## inward transport of oxygen atoms at the (111)-oriented copper surface, the most weakly bound atom of an adsorbed layer of 5.9 O atoms/nm² (3 per cell), with the others left on the surface, from its most stable site up to 2.15 Å deep to that 2.15 to 4.3 Å deep
r2SCAN+rVV10 on rescaled rev-vdW-DF2 geometries results
remark: not checked against measurements; a host atom moved far off its site; the saddle leads to a state with another adatom moved
overall barrier (without zero-point energy): 1.32 eV

## inward diffusion of S at the Si/Ti-terminated TiSi(210) surface, axes b < c < a, 1.0 S atoms/nm², from its most stable site on the surface to that up to 2.15 Å deep
RPBE on rescaled rev-vdW-DF2 geometries results
remark: not checked against measurements; the saddle leads to a state with a displaced host atom
overall barrier (without zero-point energy): 3.97 eV

## hydroxylated wurtzite ZnO(0001), with 5.6 bridging OH per nm², reaction O-H* + ZrCp(NMe2)3 → O-Zr(C5H5)(NMe2)2* + HNMe2 (first ligand exchange), 1.08 nm² cell
RPBE//r2SCAN+rVV10 results
remark: r2SCAN+rVV10 missed its lab check on barriers; other bonds change too; the path ends above the lowest product, and the step's own rise may be far lower; the polar slab has an unscreened field
overall barrier (largest rise from any state to a later one, desorption included): 0.84 eV

## Ru(10-10) whose terrace holds 1.1 F atoms per nm², etch step *RuO3 + *F → RuO3F(g) (the Ru is an adatom, and takes F from the terrace), 0.92 nm² cell
rev-vdW-DF2//r2SCAN+rVV10 results
remark: not checked against measurements; its electronic state is in doubt; r2SCAN+rVV10's magnetism here may be an artefact; the open-shell product is less sure
overall barrier (largest rise from any state to a later one, desorption included): 7.24 eV

## NiCl2(10-14), ligand transfer Cl* + Ga(CH3)3 → CH3* + GaCl(CH3)2, which hands CH3 to a top Ni atom (originally bonded to 5 Cl), 1.44 nm² cell
r2SCAN+rVV10 results
remark: this method missed its lab check on barriers; a higher saddle may lie on the way; a lower path may exist; its electronic state is in doubt; the product has a lower form; the saddle may be that of another motion
overall barrier (largest rise from any state to a later one, desorption included): 2.16 eV

## inward transport of nitrogen atoms at the (100)-oriented molybdenum surface, the most weakly bound atom of an adsorbed layer of 10.1 N atoms/nm² (8 per cell), with the others left on the surface, from its most stable site up to 2.15 Å deep to that 2.15 to 4.3 Å deep
BEEF-vdW on rescaled rev-vdW-DF2 geometries results
remark: not checked against measurements
overall barrier (without zero-point energy): 1.81 eV

## AlN(10-10) with each surface Al terminated by one F and each surface N by one H, etch step *Al + *NH2 + HBr(g) → *Al-Br + NH3(g) (HBr turning NH2 into NH3; once the site has reacted with 1 HBr), 0.93 nm² cell
HSE06-D3(BJ)//r2SCAN+rVV10 results
remark: not checked against measurements; a higher saddle may lie on the way; a lower path may exist; includes a rearrangement after desorption; includes the relief of any strain from the step before; the reference surface relaxed to a lower form; the saddle covers only a later part of the step
overall barrier (largest rise from any state to a later one, desorption included): 3.01 eV

## inward diffusion of H at the TiN(100) surface, 1.4 H atoms/nm², from its most stable site up to 2.15 Å deep to that 2.15 to 4.3 Å deep
r2SCAN+rVV10 on rescaled rev-vdW-DF2 geometries results
remark: not checked against measurements
overall barrier (without zero-point energy): 1.04 eV

## outward F diffusion at Al3Ti(110) (Al-terminated), the most weakly bound atom of an adsorbed layer of 5.7 F atoms/nm² (4 per cell), with the others left on the surface, from its most stable site up to 2.15 Å deep to that on the surface
BEEF-vdW on rescaled rev-vdW-DF2 geometries results
remark: not checked against measurements; a lower route may have been missed
overall barrier (without zero-point energy): 1.17 eV

## hydroxylated bixbyite In2O3(111) with 3.4 bridging OH/nm², reaction O-H* + ZrCp(NMe2)3 → O-Zr(C5H5)(NMe2)2* + HNMe2 (first ligand exchange), 1.78 nm² cell
r2SCAN+rVV10 results
remark: this method missed its lab check on barriers; a barrierless path may exist; the path ends above the lowest product, and the step's own rise may be far lower
overall barrier (largest rise from any state to a later one, desorption included): 0.96 eV

## α-cristobalite SiO2(101) with 4.9 single silanols per nm², etch step (*NH)SiF2(CH3) + HF(g) + NH3(g) → *NH2 + NH3(g) + SiF3(CH3)(g) (HF breaking the last Si-N back bond, with NH3 as the proton's relay), 1.63 nm² cell
HSE06-D3(BJ)//r2SCAN+rVV10 with a ωB97M-V cluster correction results
remark: r2SCAN+rVV10 missed its lab check on barriers; a better way to the gas may need less; a lower path may exist; a proton is already shared or passed in the adsorbed state
overall barrier (largest rise from any state to a later one, desorption included): 1.18 eV

## hydroxylated monoclinic ZrO2(001), with 7.5 bridging OH per nm², etch step *Zr + *OH + HCl(g) + H2O(g) → *Zr-Cl + H2O(g) + H2O(g) (HCl turning OH into H2O, with H2O as the proton's relay), 1.07 nm² cell
r2SCAN+rVV10 results
remark: not checked against measurements; a better way to the gas may need less; no saddle was found
overall barrier (largest rise from any state to a later one, desorption included): 2.01 eV

## fluorinated α-Al2O3(0001), θ(F) = 10.2 nm⁻², ligand transfer F* + SiHCl(CH3)2 → Cl* + SiHF(CH3)2, which hands Cl to a top Al atom (originally bonded to 2 O and 2 F), 1.37 nm² cell
rev-vdW-DF2//r2SCAN+rVV10 results
remark: r2SCAN+rVV10 missed its lab check on barriers; a more strongly bound state lies off this path; the starting site has a lower form
overall barrier (largest rise from any state to a later one, desorption included): 0.50 eV

## inward diffusion of F at the Ru/Si-terminated CsCl-type RuSi(110) surface, the most weakly bound atom of an adsorbed layer of 9.6 F atoms/nm² (7 per cell), with the others left on the surface, from its most stable site on the surface to that up to 2.15 Å deep
rev-vdW-DF2 results
remark: not checked against measurements; metastable, as a structure with another adatom moved lies lower; the saddle leads to a state with a displaced host atom
overall barrier (without zero-point energy): 3.87 eV
zero-point correction to the barrier: -0.01 eV
rate prefactor (300 °C): 3.7e+12 s⁻¹

## inward diffusion of P at the Si-terminated IrSi(011) surface, axes b < a < c, 1.3 P atoms/nm², from its most stable site on the surface to that up to 2.15 Å deep
BEEF-vdW on rescaled rev-vdW-DF2 geometries results
remark: not checked against measurements; a lower route may have been missed; the saddle leads to a state with a displaced host atom
overall barrier (without zero-point energy): 2.33 eV

## S diffusing outward at the Pd(111) surface, 1.7 S atoms/nm², from its most stable site 2.15 to 4.3 Å deep to that up to 2.15 Å deep
RPBE on rescaled rev-vdW-DF2 geometries results
remark: not checked against measurements; the saddle leads to a state with a displaced host atom
overall barrier (without zero-point energy): 0.63 eV